How well do first-principles methods describe Pu2O2Se (P-3m1)?

Lattice constant a. Calculations give 3.851 Å with GGA-PBEsol. In the lab it is 3.96 Å (La2O3 type).

Lattice constant c. Calculations give 6.785 Å with GGA-PBEsol. Measurements give 6.98 Å (La2O3 type).